WFeCo3Cu3 (space group P-4m2, tetragonal) was studied in PBEsol, where its formation enthalpy equals 0.2 eV/atom.